At the r2SCAN+rVV10 level, the etch step *Zn + *SH + HCl(g) → *Zn-Cl + H2S(g) (HCl turning SH into H2S) on zinc-blende ZnS(110), with one H2S for each top Zn, a third of them split into SH and H (1.22 nm² cell) (remark: not checked against measurements; the reference surface relaxed to a lower form) shows an E<sub>ads</sub> of the reactant prior to reaction (more negative = stronger binding) of -0.37 eV, a reaction energy at infinite separation of both reactants and products of -0.40 eV and a minimum ΔE<sub>rxn</sub> over the sites sampled (separated reactants → separated products) of -0.41 eV.
According to RPBE//r2SCAN+rVV10, the reaction Si-H* + Zr(NMe2)4 → Si-NMe2* + ZrH(NMe2)3 (ligand's swap with surface hydrogen) on Si(100)-(2×1) with a monolayer of hydrogen (one H on every dimerized Si) (cell area 1.18 nm²) (remark: not checked against measurements) has an E(pre-reaction complex) − E(surface) − E(gas-phase reactant) of 0.48 eV, an energy of reaction ΔE<sub>r</sub> (reactants and products both separated) of 0.73 eV, a reaction energy from isolated reactants to adsorbed products (before desorption) of 1.61 eV and a gaseous product desorption energy of -0.89 eV.
According to RPBE//r2SCAN+rVV10, the etch step (*Ge)3Ge(NH2) + HF(g) → (*Ge)2GeF(NH2) + *GeH (HF breaking the Ge-Ge back bond) on Ge(111) capped by a monolayer of H, one on each topmost Ge (1.25 nm² supercell) (remark: not checked against measurements) has an E<sub>ads</sub> of the reactant prior to reaction (more negative = stronger binding) of -0.36 eV and a ΔE from the separated reactants to the product of 0.87 eV.
At the HSE06-D3(BJ)//r2SCAN+rVV10 level, the ligand transfer O* + PCl3 → O-PCl2* + Cl*, which hands Cl to a top Al atom (originally bonded to 3 O) on bare amorphous Al<sub>2</sub>O<sub>3</sub> surface (1.11 nm² supercell) (remark: not checked against measurements; one patch of a glass that a learned potential made) shows an E<sub>ads</sub> of the reactant prior to reaction (more negative = stronger binding) of -0.86 eV, a ΔE from the separated reactants to the product of -2.40 eV and a reaction energy from the separated reactants to the product, at the best site found of -2.68 eV.
At the r2SCAN+rVV10 level, the reaction SiH4(g) → SiH3* + H* (dissociative adsorption; SiH3 goes to the Sb atom and H to the Al atom) at two bonded surface atoms (bare Al and bare Sb) on adsorbate-free AlSb(110) (1.61 nm² supercell) (remark: not checked against measurements) shows an adsorption energy before reaction, E(adsorbed) − E(separated) of -0.39 eV and a ΔE<sub>rxn</sub> from the separated reactants to the product of -0.60 eV.
At the HSE06-D3(BJ)//r2SCAN+rVV10 level, the reaction O-Mg(EtCp)* + O3 → O-Mg(EtCpO3)* (oxidant's insertion; following O-H* + Mg(EtCp)2 → O-Mg(EtCp)* + EtCpH; the grafted Mg is bonded to one O and one OH of the surface) on α-cristobalite SiO2(101) with 4.9 single silanols per nm² (1.63 nm² cell) (remark: not checked against measurements) shows an adsorption energy before reaction, E(adsorbed) − E(separated) of -0.25 eV, a ΔE<sub>rxn</sub> from the separated reactants to the product of -1.27 eV and a reaction energy at the most stable site found, from separated reactants to product of -1.34 eV.
According to ωB97M-V//r2SCAN+rVV10, the ligand transfer O* + TaF5 → O-TaF4* + F*, which hands F to a top In atom (originally bonded to 5 O) on bare (111) facet of bixbyite-structured In<sub>2</sub>O<sub>3</sub> (1.78 nm² supercell) (remark: not checked against measurements) has an E<sub>ads</sub> of the reactant prior to reaction (more negative = stronger binding) of -2.98 eV.
According to rev-vdW-DF2//r2SCAN+rVV10, the reaction N2H4 → NH2* + NH2* (dissociative adsorption) on clean Nb(110) (1.23 nm² supercell) (remark: not checked against measurements) has an adsorption energy before reaction, E(adsorbed) − E(separated) of -1.54 eV and a ΔE<sub>rxn</sub> from the separated reactants to the product of -4.55 eV.
At the rev-vdW-DF2//r2SCAN+rVV10 level, the etch step (*C)2(*CH)CH + HF(g) → (*C)2(*CH)CF + H2(g) (HF replacing H) on diamond(100)(2×1) with a single H on every dimer atom (cell area 1.01 nm²) (remark: not checked against measurements) shows an E<sub>ads</sub> = E(surface + reactant) − E(surface) − E(reactant) of -0.12 eV, an energy of reaction for infinitely separated reactants and products of 0.62 eV, a reaction energy from separated reactants to adsorbed products of 0.56 eV and a desorption energy of the gas-phase product of 0.05 eV.
At the RPBE//r2SCAN+rVV10 level, the etch step CCl4(g) → CCl3 (on 2 Al) + Cl (on 1 Al), where the CCl3 is held only through its Cl, with no bond from its C to the surface (CCl4 breaking its C-Cl bond) on adsorbate-free AlN(10-10) (cell area 0.93 nm²) (remark: not checked against measurements) shows an E<sub>ads</sub> = E(surface + reactant) − E(surface) − E(reactant) of -0.07 eV.
According to RPBE//r2SCAN+rVV10, the etch step (*N)Si(OH)3 + H2O(g) → *NH + Si(OH)4(g) (H2O breaking the last Si-N back bond, with a neighbouring group of the surface as the proton's relay; once the site has reacted with 2 H2O) on β-Si<sub>3</sub>N<sub>4</sub>(0001) slab capped with 6.0 OH/nm² and 6.0 NH/nm² (cell area 1.50 nm²) (remark: not checked against measurements; the reference surface relaxed to a lower form; the surface is metastable, as it has a lower form) has an E<sub>ads</sub> = E(surface + reactant) − E(surface) − E(reactant) of -0.19 eV, an energy of reaction for infinitely separated reactants and products of -0.47 eV, a net energy change from separated reactants to separated products at the best site located of -0.74 eV and a reaction energy from separated reactants to adsorbed products of -0.74 eV.
At the HSE06-D3(BJ)//r2SCAN+rVV10 level, the etch step (*Ge)2(*GeH)Si(OH) + HCl(g) → (*Ge)(*GeH)SiCl(OH) + *GeH (HCl breaking the Si-Ge back bond) on Si<sub>0.5</sub>Ge<sub>0.5</sub>(100) surface with OH on the Si atom and H on the Ge atom of every dimer, on alternating sides of the dimer row (Si center, neighbors before reaction O (1.66 Å), Ge (2.38 Å), Ge (2.39 Å) and Ge (2.46 Å), scission of the 2.39 Å bond, 1.22 nm² cell) (remark: not checked against measurements; one random arrangement of the alloy) shows an E<sub>ads</sub> = E(surface + reactant) − E(surface) − E(reactant) of -0.51 eV and a reaction energy ΔE<sub>r</sub> (product relative to isolated reactants) of -0.39 eV.